crystal; symmetry; system; method; computed minimum direct band gap [eV]
Os2Sb2TeS; P-1; -2.4% uniaxial strain along [010]; HSEsol; 1.393